First-principles data

[rev-vdW-DF2 on r²SCAN+rVV10 geometries] amorphous SiCN:H with a hydrogen content of 21 at.% (simulation cell Si46N32C26H28), one HCl molecule, at one cell's bottleneck, in a ring of 10 Si, 6 C and 4 N atoms, centred 1.77 Å from the nearest atom of the undisturbed glass, closest contact H to H 1.42 Å (remark: not checked against measurements; the glass is a bond-switching model; for the intact gas, which may also react with the glass): activation energy of permeability (peak of the lowest-barrier path across the glass, gas-phase reference) = 0.90 eV